Computed values

1. NbIr (space group P2/m): BEEF-vdW R(589 nm) 57.32 %, refractive index n (λ = 589 nm) 3.794, absorption index k at 589 nm 3.546, refractive index n (λ = 193 nm) 1.172, absorption index k at 193 nm 2.819
2. V5CrFe4 (space group P4/mmm): DFT-PBEsol net spin moment 0.23 Bohr magnetons per atom
3. NiAg2Cu4 (space group R3m, No. 160): PET-OMat-S (machine-learned potential) atomic volume 13.5 Å3/atom
4. InSc3O6 (space group Cm, No. 8): DFT-r2SCAN ρ_calc 4.617 g/cm³, mean nearest-neighbour distance 2.050 Å, lattice parameter along the a axis 11.94 Å, unit-cell edge length b 3.192 Å, lattice parameter c 6.813 Å, β (conventional cell) 106.8 °
5. CsPH (space group P1): SevenNet-0 (machine-learned potential) (remark: doubtful: it relaxed to a cell whose proportions differ from the given one's by over 8%; without LO-TO splitting) highest-frequency Γ mode without LO–TO splitting 2357 1/cm
6. PbCdSe2 (space group P3m1, No. 156), under 8 GPa: DFT (LDA) direction-averaged hole mass mh (harmonic mean) 0.632 mₑ
7. Cr2Pd3Pt5 (space group Pm, No. 6), antiferromagnetic order between adjacent (001) planes: DFT-HSE06 calculated bandgap 0.00 eV
8. PdAg4Zn4 (space group I4/mmm, No. 139): DFT-PBEsol atomic volume 15.1 Å3/atom
9. Sb2SSeTe (space group C2/m, No. 12), biaxially strained by -3% in the (100) plane: rev-vdW-DF2 atomic volume 27.4 Å3/atom
10. Sb2AsS2 (space group C2/m), +4.5% biaxial strain in the (100) plane: HSE06+D3 lattice parameter along the a axis 10.87 Å, unit-cell edge length b 4.109 Å, lattice parameter c 13.03 Å, ρ_calc 4.942 g/cm³, mean nearest-neighbour distance 2.442 Å, minimum first-shell coordination distance d_min of As 2.424 Å; vs experimental value: unstrained Sb2AsS2 (paakkonenite, C2/m): density = 5.21 g/cm³
11. Li4CoN2 (space group Immm): DFT-r2SCAN (remark: doubtful: two programs disagree under PBEsol) lattice parameter c 9.973 Å, mean Co-site bond distance (CN = 2) 1.770 Å
12. LaScOTe2 (space group P4/nmm, No. 129): MACE-MPA-0 (machine-learned potential) atomic volume 26.0 Å3/atom
13. WTa2S4Se2 (space group P-6m2, No. 187), biaxially strained by -1.5% in the (0001) plane: r2SCAN+D3(BJ) (0001) out-of-plane strain 0.408 %
14. ordered GeS1.5Te0.5, 2D sheet: DFT-r2SCAN mean density of states in a window of roughly ±0.2 eV centred on EF 0.209 states/eV per atom
15. wurtzite CdO, initially wurtzite: DFT-HSE06 calculated bandgap 1.11 eV; vs experimental value: CdO (Fm-3m): optical gap = 2.2 eV
16. ordered PtS1.5Te0.5 (space group P-1, No. 2): r2SCAN+D3(BJ) ΔHf -0.45 eV/atom
17. Sr3In4O9 (space group R32, No. 155): SevenNet-l3i5 (machine-learned potential) atomic volume 15.2 Å3/atom
18. RuF2Br2 (space group Cmmm, No. 65): MS-PBEl (remark: not the ground state) maximum local spin moment 1.549 Bohr magnetons
19. CrPt2In (space group P4/mmm, No. 123), biaxially strained by -1.2% in the (001) plane: DFT-PBEsol maximum local spin moment 3.448 Bohr magnetons, strain energy per atom 3.511 meV per atom, mean in-plane normal stress in the tension-positive convention -2.964 GPa
20. MnFe2PtNi2 (space group P4mm, No. 99), +2% (001) biaxial strain, out-of-plane dimension fixed: DFT-r2SCAN (remark: doubtful) mean density of states in a window of roughly ±0.4 eV centred on EF 0.636 states/eV per atom, maximum local spin moment 3.799 Bohr magnetons
21. Na3TaF8 (space group C2/c, No. 15), biaxially strained by +2% in the (100) plane: DFT-r2SCAN (remark: doubtful) direction-averaged hole mass mh (harmonic mean) 9.179 mₑ
22. HI3 (space group P2_1/m, No. 11): rev-vdW-DF2 ρ_calc 4.367 g/cm³, mean nearest-neighbour distance 2.198 Å, lattice parameter along the a axis 5.756 Å, unit-cell edge length b 4.360 Å, lattice parameter c 11.87 Å, β (conventional cell) 103.0 °
23. HgSn2Se3 (space group I4/mmm, No. 139): PET-OMat-S (machine-learned potential) VRH shear modulus G 16.96 GPa, E_VRH 45.25 GPa, C11 73.64 GPa, C12 42.28 GPa, C13 29.26 GPa, C33 63.42 GPa
24. Ti2MoRh (space group Pm-3m, No. 221): MACE-MPA-0 (machine-learned potential) ΔHf -0.53 eV/atom